crystal; case; functional; remark; result
amorphous Ga-Zn-O with Ga:Zn = 1:1; "Ga atom (bonded to 4 O; 2.07 Å from the defect) at an O vacancy holding one H (charge +1; as H on metal; the missing O was bonded to 2 Ga and 1 Zn; nearest metals Ga at 1.5 Å, Ga at 2.1 Å, Zn at 2.3 Å, Ga at 3.3 Å and Ga at 3.4 Å)"; r2SCAN meta-GGA; "such values missed their lab check; a learned potential made the glass"; "gallium-71 quadrupolar coupling C_Q 20.1 MHz; asymmetry parameter η of the electric field gradient tensor 0.87"
SiI3CH3* → CH3* + SiI3* on Si-terminated Mo5Si3(110); -; harmonic transition-state theory on RPBE//rev-vdW-DF2; "only an estimate, as no saddle converged; the reactant is unbound in this method, so this means little"; "log10(k_f/s⁻¹) at 200 °C 2.8; log10(k_f/s⁻¹) at 300 °C 4.5; log10(k_f/s⁻¹) at 400 °C 5.6"
amorphous multicomponent oxide with In, Ga and Zn cations in a mole ratio of 3:1:1; "O atom (bonded to 3 In and 1 Zn; 3.36 Å from the defect) at an O vacancy holding one H (charge -1; as H on metal; the missing O was bonded to 2 In and 2 Zn; nearest metals Zn at 1.9 Å, In at 2.2 Å, In at 2.3 Å, Zn at 2.3 Å and Zn at 3.0 Å)"; LAK on r²SCAN geometries; "such values missed their lab check; a learned potential made the glass; it may ionize in a larger cell; metals trap two of the electrons, and in HSE06 such forms are almost never as stable as charge +1"; nuclear quadrupole coupling constant C_Q of ¹⁷O 1.83 MHz
aqueous-phase In–O bond scission by HF + H3O⁺ in the In2O3 model cluster In(OH)F(H2O)-OIn(OH)2(H2O); 3 more waters included explicitly, 1 mol dm⁻³ etchant with its components already associated, metal first takes up the new ligand; ωB97M-V/C-PCM//B3LYP-D4; "this method missed its lab check; a structure keeps a stray imaginary mode; includes the metal's uptake of water; the metal may hold too few waters; forms with a further bridge, which can be much lower, were left out"; second-transition-state Gibbs free energy relative to the reactant asymptote, In-O forms and In-O breaks, 25 °C -142.3 kJ/mol
HF2⁻-induced splitting of SiF3-OSi(OH)3 (SiO2 model cluster) at its Si–O bond under aqueous conditions; 4 additional explicit water molecules, 1 M etchant, associative mechanism; LC-ωPBE-D3(BJ)/SMD//B3LYP-D4; this method missed its lab check; relative Gibbs energy of the post-reaction complex (25 °C, separated reactants as zero) -48.4 kJ/mol
AlF3/α-AlF3(01-12) with one AlF3 unit added; "ligand transfer F* + TiCl4 → Cl* + TiFCl3, which hands Cl to the added Al atom (originally bonded to 5 F; already with 2 Cl in place of as many F), surface area of 1.92 nm² per cell"; transition-state theory on r²SCAN+rVV10; "this method missed its lab check on barriers; a higher saddle may lie on the way; a lower path may exist; other bonds change too; the barrier may be largely the molecule's release from another site; the products lie above the transition state"; "log10 of the rate constant (s⁻¹) from the adsorbed state at 150 °C 2.9; log10 of the rate constant (s⁻¹) from the adsorbed state at 250 °C 4.9; log10 of the rate constant (s⁻¹) from the adsorbed state at 350 °C 6.2"
fluorinated monoclinic HfO2(-111), with 18.3 F per nm², then modified (O replaced by 2 F: 2.3 per nm²); recoil ejection of HfF2 from the surface, kick along the outward normal to the group HfF2 as a whole, which has 5 Hf-F bonds to the surface and whose Hf lies 1.52 Å below the highest atom, 1.31 nm² cell at 0 K, one trajectory after a recoil of 10.04 eV; r²SCAN molecular dynamics; may be off, as the trajectory didn't conserve energy well; "ΔE_pot(t = 231.67 fs) 5.48 eV; ΔE_pot(t = 292.24 fs) 4.36 eV; ΔE_pot(t = 370.09 fs) 5.87 eV"
N_O near the a-HfO2/a-InGa3Zn2O8 interface; 5.5 Å into the amorphous HfO2 from interface 1, at a site bonded to 4 Hf, Fermi level at the VBM of amorphous InGa3Zn2O8, against N2 molecules and O2 molecules; HSE06 hybrid DFT; "one site in one model; includes a wider rearrangement of the stack; not converged with the cell's size; not checked against measurements"; "formation energy of the defect with charge q = +5 -7.17 eV; formation energy of the defect with charge q = +4 -5.12 eV"